Computed values

RPBE predicts that As solute at the Σ19 (116)/[1-10] symmetrical tilt grain boundary of bcc Mo (one solute atom per 0.61 nm²) (remark: the same calculation in r2SCAN missed its lab check) has a segregation energy from a substitutional site in bulk Mo (negative if bound) (most stable site) of -1.67 eV.